DFT results

- InGaAl2S6 (R3): MACE-MPA-0+D3(BJ) (machine-learned potential) heat of formation -0.9 eV/atom
- monoclinic Ga2BP3 (Cc): PET-OMAD-S (machine-learned potential) cell volume per atom 17 Å³ per atom
- orthorhombic Ni2La3BaO8 (Amm2): PBE+U length of lattice vector a 5.517 angstrom, b-axis lattice constant 5.483 angstrom, c lattice constant 12.84 angstrom
- orthorhombic TiTaSi2 (Cmmm), with the lattice vectors of HfTiSi2: RPBE (remark: doubtful) electronic density of states near the Fermi level (within about 0.2 eV) 0.579 states/eV per atom